First-principles data

ZrTa₂Si₂C₅ (P3m1)
functional: r2SCAN+SOC
density of states within about 0.2 eV of the Fermi energy: 0.306 states/eV per atom

InHfTe₂ (R3̄m), on the lattice of HfInSe2
functional: GGA-PBEsol
density of states within about 0.2 eV of the Fermi energy: 0.443 states/eV per atom
⟨v_F⟩: 7.146 10⁵ m/s
orientationally averaged unscreened plasma frequency: 4.988 eV
Drude ħω_p (ab-plane component): 5.133 eV
intraband plasma energy for polarisation parallel to the c axis: 4.684 eV
(ρλ)_avg over directions: 15.05 10⁻¹⁶ Ω m²

W₃NbTa₂ (Cmmm)
functional: HSE
density of states within about 0.2 eV of the Fermi energy: 0.671 states/eV per atom

ordered PbSi₀.₅Ge₁.₅ (Cm)
functional: HSE
density of states within about 0.2 eV of the Fermi energy: 0.046 states/eV per atom

GaInCa₆O₂ (Fm3̄m)
functional: vdW-DF-C09
density of states within about 0.2 eV of the Fermi energy: 0.735 states/eV per atom

CuRuNbMo (P2/m)
functional: HSE
density of states within about 0.2 eV of the Fermi energy: 0.540 states/eV per atom
⟨v_F⟩: 5.682 10⁵ m/s

AuPtW (I4mm), on the lattice of WPtNi
functional: HSEsol
density of states within about 0.2 eV of the Fermi energy: 0.348 states/eV per atom
⟨v_F⟩: 7.835 10⁵ m/s

Zn₃Pd₂Zr (P4mm), on the lattice of TiPd2Zn3
functional: r²SCAN
density of states within about 0.2 eV of the Fermi energy: 0.570 states/eV per atom

In₂Ni (Fm3̄m), +2% biaxial strain in the (001) plane
functional: HSE
density of states within about 0.2 eV of the Fermi energy: 0.358 states/eV per atom
⟨v_F⟩: 12.17 10⁵ m/s
E_strained − E_unstrained: 9.365 meV per atom
mean in-plane normal stress in the tension-positive convention: 3.481 GPa

CaAg2In (Fm-3m), at 1.5 GPa
functional: N12-SX
density of states within about 0.2 eV of the Fermi energy: 0.335 states/eV per atom
⟨v_F⟩: 9.912 10⁵ m/s

AlMoNbW (P4mm)
functional: r²SCAN
density of states within about 0.2 eV of the Fermi energy: 0.762 states/eV per atom
orientationally averaged unscreened plasma frequency: 4.172 eV
Drude ħω_p (ab-plane component): 4.094 eV
intraband plasma energy for polarisation parallel to the c axis: 4.325 eV
(ρλ)_avg over directions: 12.39 10⁻¹⁶ Ω m²
(ρλ)_ab: 12.60 10⁻¹⁶ Ω m²

Nb4B2SnGe (P-6m2)
functional: SCAN
density of states within about 0.2 eV of the Fermi energy: 0.488 states/eV per atom

Al₃InN₂As₂ (Cm), on the lattice of GaAl3N2As2
functional: r2SCAN+D3(BJ)
density of states within about 0.2 eV of the Fermi energy: 0.030 states/eV per atom

In₃Ge (I4/mmm), on the lattice of In3Sn
functional: HSE
remark: doubtful: it relaxed to a cell whose proportions differ from the given one's by over 8%
density of states within about 0.2 eV of the Fermi energy: 0.431 states/eV per atom
⟨v_F⟩: 10.02 10⁵ m/s

Ir₇Fe (Fm3̄m)
functional: r²SCAN
remark: not the ground state
density of states within about 0.2 eV of the Fermi energy: 0.764 states/eV per atom
spin polarization near E_F: 2.36 %
highest spin moment of any atom: 3.494 μB

Al₃B₂P₃Sb₂ (R3m), on the lattice of Al3B2P3As2
functional: GGA-PBEsol
density of states within about 0.2 eV of the Fermi energy: 0.174 states/eV per atom